[r²SCAN] BC2N [R3m, No. 160], (0001) face (remark: may be polar): surface energy = 3.8 J/m²
[GGA-PBEsol] BaBe5 [P6/mmm, No. 191], (21-32) face: surface energy = 0.4 J/m²
[r²SCAN+rVV10] K2SnCl2F2 [Pnma, No. 62], (201) face: surface energy = 0.2 J/m²
[r²SCAN] Al2Ti3Si2O13 [P31m, No. 157], (10-10) face: surface energy = 1.5 J/m²